According to DFT-LDA, Ge2SiN4 in Cc (-1.5% biaxial strain in the (100) plane) has an average electron effective mass of 0.37 mₑ. At the GGA-PBEsol level, La3Al3N2O6 in No. 8 shows an average electron effective mass of 0.46 mₑ. At the revPBE+D3(BJ) level, ordered AlSe0.75S0.25 in No. 156 shows an average electron effective mass of 0.78 mₑ. According to SCAN, ordered Ga0.25Al0.75N in No. 8 has an average electron effective mass of 0.28 mₑ.